Computed values

The reaction O-H* + SiMe2(nBu)(NMe2) → O-SiMe2(nBu)* + HNMe2 (SiMe2(nBu)(NMe2) = butyl(dimethylamino)dimethylsilane) on amorphous SiO2 with 4.1 OH per nm² (1.45 nm² cell) was studied in r2SCAN+rVV10 (remark: one patch of a glass that a learned potential made; the slab has a lower form), where its Si-O distance of the bond formed in the reaction, in the product geometry equals 1.69 Å and its H-O distance of the bond formed in the reaction, in the product geometry equals 0.98 Å.